## amorphous SiO₂ film surface with an areal OH density of 4.1/nm², reaction O-H* + Hf(NMe2)4 → O-Hf(NMe2)3* + HNMe2 (Hf(NMe2)4 = tetrakis(dimethylamido)hafnium) at a full inhibitor layer of butyl(dimethylamino)dimethylsilane (bound by SiMe2(nBu)(NMe2) + H* → SiC6H15* + C2H7N; 2.1 per nm²), 1.45 nm² cell, gas at 10 Pa
transition-state theory on HSE06-D3(BJ)//r²SCAN+rVV10 results
remark: not checked against measurements; from a constrained structure, not a true saddle; one patch of a glass that a learned potential made; the slab has a lower form; the true top may be higher; with estimated vibrations
common logarithm of the net per-site reaction rate in s⁻¹ at 150 °C, competition from other reactions ignored: -9.5
common logarithm of the net per-site reaction rate in s⁻¹ at 250 °C, competition from other reactions ignored: -8.7
common logarithm of the net per-site reaction rate in s⁻¹ at 350 °C, competition from other reactions ignored: -8.2

## bare W(110), reaction Ru(EtCp)2 → Ru(EtCp)* + EtCp* (Ru(EtCp)2 = bis(ethylcyclopentadienyl)ruthenium) at a full inhibitor layer of butylphosphonic acid (bound by BuPO3H2 → PC4H10O3* + ½ H2; 5.4 per nm²), 1.48 nm² cell, gas at 10 Pa
transition-state theory on optB88-vdW//r²SCAN+rVV10 results
remark: not checked against measurements; a surface atom is drawn up, over an unknown barrier; from a constrained structure, not a true saddle; its electronic state is in doubt; the final products' energy is unknown; with estimated vibrations
common logarithm of the net per-site reaction rate in s⁻¹ at 150 °C, competition from other reactions ignored: -101.8
common logarithm of the net per-site reaction rate in s⁻¹ at 250 °C, competition from other reactions ignored: -82.7
common logarithm of the net per-site reaction rate in s⁻¹ at 350 °C, competition from other reactions ignored: -69.7

## bare a-Al₂O₃, reaction MoCl5 → MoCl4* + Cl*, 1.11 nm² cell, gas at 10 Pa
transition-state theory on rev-vdW-DF2//r²SCAN+rVV10 results
remark: this method missed its lab check on sticking probabilities; an upper limit; no saddle was found; one patch of a glass that a learned potential made; the adsorbed molecule has a nearly broken bond
common logarithm of the net per-site reaction rate in s⁻¹ at 150 °C, competition from other reactions ignored: 4.2
common logarithm of the net per-site reaction rate in s⁻¹ at 250 °C, competition from other reactions ignored: 4.1
common logarithm of the net per-site reaction rate in s⁻¹ at 350 °C, competition from other reactions ignored: 4.1
common logarithm of the net per-site reaction rate in s⁻¹ at 450 °C, competition from other reactions ignored: 4.1

## amorphous Si3N4 with 4.3 NH2 and 4.3 NH per nm², reaction [CH3O3S]* + Ru(tmm)(CO)3 → [CH3O3S]Ru(tmm)(CO)2* + CO (Ru(tmm)(CO)3 = tricarbonyl(trimethylenemethane)ruthenium) at a full inhibitor layer of methanesulfonic acid (bound by MeSO3H + NH2* → CH3SO3* + NH3; 3.4 per nm²), 1.16 nm² cell, gas at 10 Pa
transition-state theory on ωB97M-V//r²SCAN+rVV10 results
remark: not checked against measurements; an unconfirmed saddle; its edge-sharing tetrahedra may be unusually reactive; one patch of a glass that a learned potential made; the slab has a lower form; with estimated vibrations
common logarithm of the net per-site reaction rate in s⁻¹ at 150 °C, competition from other reactions ignored: -14.1
common logarithm of the net per-site reaction rate in s⁻¹ at 250 °C, competition from other reactions ignored: -11.4
common logarithm of the net per-site reaction rate in s⁻¹ at 350 °C, competition from other reactions ignored: -9.6